- La₃Ni₄ in Immm: DFT (r2SCAN) orbital-resolved DOS at E_F for La 5d (eV⁻¹ per La atom) 0.78, orbital-resolved DOS at E_F for La 4f (eV⁻¹ per La atom) 0.071, orbital-resolved DOS at E_F for Ni 3d (eV⁻¹ per Ni atom) 0.54